First-principles data

With r2SCAN-D4/SMD//B3LYP-D4, we obtain for Ge–Si bond oxidation by peracetic acid in water (GeH(SiH$_{3}$)F–SiH$_{3}$ cluster model of SiGe) (3 further explicit waters, etchant at 1 mol/L, multistep oxidation) (remark: this method missed its lab check) a relative Gibbs energy of the pre-reactive complex (25 °C, separated reactants as zero) of 22.6 kJ/mol, a Gibbs free energy of the first transition state (Si-O bond formation and 3 H transfers) relative to the separated reactants at 25 °C of 56.2 kJ/mol, a Gibbs energy of the uncleaved intermediate referenced to infinitely separated reactants at 25 °C of 59.3 kJ/mol, a Gibbs energy of the second transition state relative to the separated reactants (Ge-O forms, Ge-Si breaks, O-O breaks and H transfer, 25 °C) of 48.4 kJ/mol and a Gibbs free energy of the product complex relative to the separated reactants at 25 °C of -420.4 kJ/mol.
With HSE06-D3//r2SCAN+rVV10, we obtain for O$_{3}$-adsorbed α-cristobalite SiO$_{2}$ (101) surface, 4.9 single silanol groups/nm² (coverage 0.61 per nm², intact) (remark: the same calculation in r2SCAN+rVV10 missed its lab check) an adsorption energy, defined as E(adsorbate/surface) − E(surface) − E(free adsorbate) of -0.25 eV.
Calculations on the gas-phase dissociation Zr(NH2)(NMe2)2⁻ → Zr(NMe2)2⁻ + NH2 with ωB97M-V//ωB97X-D3(BJ) (remark: not checked against measurements) yield an energy change on dissociation at 0 K of 4.16 eV.
Calculations on the gas-phase dissociation GaMe(OtBu)⁻ → GaMe + OtBu⁻ with ωB97M-V//ωB97X-D3(BJ) (remark: not checked against measurements) yield an energy change on dissociation at 0 K of 1.99 eV.
Calculations on the ligand transfer F* + SiCl2(CH3)2 → Cl* + SiFCl(CH3)2, which hands Cl to a top Hf atom (originally bonded to 5 F and 3 O) on surface-fluorinated monoclinic HfO$_{2}$($\bar{1}$11) (F coverage: 18.3 atoms/nm²) (1.31 nm² cell) with ωB97M-V//r2SCAN+rVV10 (remark: not checked against measurements; the starting site has a lower form; the surface is metastable, as it has a lower form) yield an adsorption energy of the unreacted molecule (negative = exothermic) of -0.60 eV and a final-state energy before desorption, relative to the separated reactants of 0.59 eV.
Calculations on a Si atom (bonded to 2 H and 2 I) of intact adsorbed SiH2I2 on p(2×2) asymmetric-dimer reconstruction of clean Si(100) (coverage 0.85 per nm²) with HSE06 ΔSCF on r2SCAN+rVV10 geometries (remark: its lab check passed, but had no case like this; at best metastable, as a reacted form is lower; less sure, as electrons probably drifted into a level that the hole pulls down) yield a BE(Si 2p3/2) relative to E$_{vac}$ of the surface prior to adsorption (single-line experimental calibration) of 107.03 eV and a Si 2p3/2 core-level shift with respect to the substrate line of 2.74 eV.
With binary-encounter-Bethe (BEB) theory on Hartree-Fock orbitals with an ωB97M-V threshold, we obtain for gaseous InOF (name: fluorooxoindium) (remark: not checked against measurements) a total cross section for ionization by electron impact at 10 eV of 0.0167 Å², a total cross section for ionization by electron impact at 12 eV of 0.391 Å², a total cross section for ionization by electron impact at 15 eV of 1.12 Å², a total cross section for ionization by electron impact at 20 eV of 2.27 Å², a total cross section for ionization by electron impact at 30 eV of 3.98 Å² and a total cross section for ionization by electron impact at 50 eV of 5.88 Å².
Calculations on a single W atom on free-standing graphene with a V_C monovacancy, 2% biaxial tensile strain with RPBE on r2SCAN+rVV10 geometries (remark: the same calculation in r2SCAN+rVV10 missed its lab check) yield an E$_{ads}$ at the most favorable site, referenced to the isolated atom, positive for binding of 8.35 eV, a penetration transition-state energy vs. free atom of -4.47 eV, a ΔE$_{min}$ (ref. adatom on pristine sheet) of -8.18 eV and a transition-state energy for passing through the sheet, relative to an adatom on the pristine sheet of -4.31 eV.
With r2SCAN+rVV10 on rescaled r2SCAN geometries, we obtain for the sulfur interstitial in cubic titanium nitride (TiN) in Fm$\bar{3}$m (S takes a site of N and pushes that atom out, under 1 bar of S2, if no compound forms) (remark: not checked against measurements; the small cell strains the interstitial, raising its energy) a log₁₀ solubility of S (S/host atomic ratio) at 100 °C of -95.1, a log₁₀ solubility of S (S/host atomic ratio) at 400 °C of -54.7 and a log₁₀ solubility of S (S/host atomic ratio) at 800 °C of -35.9.
With r2SCAN+rVV10 with PBEsol's Born charges and ε∞, we obtain for perovskite SrTiO$_{3}$:Mg (1 Mg_Sr per 8 f.u.) (stress-free, space group Amm2, pseudocubic axes a ≤ b ≤ c, single domain at 0 K and fixed strain) (remark: this method missed its lab check; the cell is polar, so this may be a frozen ferroelectric's response; omits the quantum motion that keeps real SrTiO3 non-polar) a lowest principal static dielectric constant of 35.2, a second-largest eigenvalue of the total (electronic + ionic) dielectric tensor of 59.6 and a static relative permittivity ε$_{r}$ (maximum principal value) of 156.
With DFT-r2SCAN, we obtain for 1/3[2$\bar{1}$$\bar{1}$0](0001) slip in hexagonal indium nitride (InN) in P6$_{3}$mc (in the shuffle set) (remark: not checked against measurements) an unstable stacking-fault energy, also relaxed sideways of 1458 mJ/m² and a fractional slip displacement at the energy maximum, with lateral as well as normal relaxation of 0.5.
With LAK, we obtain for orthorhombic intermetallic Ti$_{3}$Pt$_{5}$ in Ibam (r2SCAN structure, axes a < c < b) a ρ₀λ product along a (constant mean free path approximation) of 16.9 ×10⁻¹⁶ Ω m², a product of bulk resistivity and electron mean free path for current along b, with constant mean free path of 26.9 ×10⁻¹⁶ Ω m², a ρ₀λ product along c (constant mean free path approximation) of 20.9 ×10⁻¹⁶ Ω m² and a ρλ product (constant mean free path, from the direction-averaged conductivity) of 20.8 ×10⁻¹⁶ Ω m².
With PBE0-D3(BJ)//ωB97X-D3(BJ), we obtain for the gas-phase ion-pair formation e⁻ + MoCp2(OH) → MoCp(OH)⁺ + Cp⁻ + e⁻ (remark: not checked against measurements) a 0 K thermochemical limit for the reaction of 7.44 eV.
With r2SCAN ΔSCF, we obtain for an O atom (neighbours Zn at 1.99 Å (which has 4 O), Zn at 1.99 Å (4 O), Ga at 2.05 Å (5 O), In at 2.10 Å (5 O)) in amorphous InGaZnO_x (In/Ga/Zn molar ratio 5/1/3) (defect-free, quenched sample 3) (remark: not checked against measurements; a learned potential made the glass) a ΔE$_{B}$(O 1s) with respect to the pristine-film O average of -0.05 eV.
With DFT-r2SCAN, we obtain for N migration by the interstitial mechanism in NiSi in Pnma (at the highest saddle for diffusion in three dimensions, N next to 2 Si and 2 Ni) a ħω of N (softer of two modes perpendicular to the path, fixed host) of 37 meV and a higher vibrational energy ħω of N perpendicular to the migration path (host atoms fixed) of 118 meV.
Calculations on a gallium dopant on a zirconium site in monoclinic ordered Hf$_{0.5}$Zr$_{0.5}$O$_{2}$ in P2$_{1}$ (an ordered alloy) with DFT-r2SCAN (remark: this charge state isn't settled) yield a nearest-neighbour Ga–O distance, charge state -3 of 2.14 Å and an off-center distance of the Ga dopant, charge state -3 of 0.15 Å.
Calculations on the (10$\bar{1}$0) inversion domain boundary with the IDB* structure in hexagonal aluminum nitride (AlN) in P6$_{3}$mc (under 2% tensile biaxial strain in the plane) with HSE06 on r2SCAN geometries (remark: not checked against measurements) yield a planar fault energy of 167 mJ/m².
Calculations on 5-atom Co cluster on the Cu(111) surface (lowest form found, unreacted with the surface) with RPBE (remark: the same calculation in r2SCAN+rVV10 missed its lab check) yield an energy per atom to break the cluster up completely into isolated adatoms on the surface of 0.74 eV, a single-atom removal energy, referenced to an isolated adatom on the surface of 1.11 eV, an E/atom above the bulk metal of 1.21 eV, an E$_{b}$ = (E$_{slab}$ + n E$_{atom}$ − E$_{cluster}$/slab)/n of 3.14 eV and an energy cost of dividing into two surface-bound clusters with 3 and 2 atoms of 1.59 eV.
Calculations on free-standing monolayer 1H-WS2 with two S vacancies, one in each face and as close as they can be (in a periodic sheet of 79 atoms) with HSE06-D3(BJ) on r2SCAN+rVV10 geometries yield a calculated gap between the filled and empty levels at Γ of 1.82 eV.
With r2SCAN on r2SCAN+rVV10 geometries, we obtain for 2H-MoSe2 (P63/mmc) with V on 3.12% of the Mo sites (5.0×10²⁰ cm⁻³) (bulk layered crystal, periodic array of neutral dopants, at the undoped r2SCAN+rVV10 lattice, no spin-orbit coupling) (remark: not checked against measurements) a doped-to-undoped band velocity ratio at the Fermi surface, corrected for supercell band folding of 0.95, an unfolded-band spectral weight at k$_{F}$ of 74 %, a V contribution to the band at the Fermi level of 11 % and a site-projected band weight at the Fermi surface (replaced atom, before doping) of 2.2 %.
With DFT-r2SCAN, we obtain for Zr at the Σ3 (112)[1-10] symmetric tilt grain boundary in bcc Mo (one solute atom per 0.73 nm²) (remark: this method missed its lab check) a lowest segregation energy, referenced to a substitutional site in bulk Mo (negative values favour segregation) of -0.06 eV.
With PBE0-D3(BJ) on r2SCAN+rVV10 geometries, we obtain for hydrogenated amorphous silicon carbonitride (a-SiCN:H, 21 at.% H, Si$_{46}$N$_{32}$C$_{26}$H$_{28}$ cell) (over 5 cells of 132 atoms) (remark: the glass is a bond-switching model; the gap may be that of defects) a calculated median zone-centre band gap, inclusive of band-tail states of 3.42 eV.
Calculations on tetragonal potassium rhodium phosphide (KRh$_{2}$P$_{2}$) in I4/mmm (r2SCAN structure) with r2SCAN + spin-orbit coupling yield a ρ₀λ product along a (constant mean free path approximation) of 16.6 ×10⁻¹⁶ Ω m², a ρ₀λ product along c (constant mean free path approximation) of 346 ×10⁻¹⁶ Ω m² and a ρλ product (constant mean free path, from the direction-averaged conductivity) of 24.3 ×10⁻¹⁶ Ω m².
Calculations on a cerium dopant on a boron site in h-BN in P6$_{3}$/mmc with r2SCAN+rVV10 with HSE06 band edges (remark: such peaks were too low in GaN; not checked against measurements) yield an emission peak energy for radiative electron capture in charge state +1 of 2.43 eV.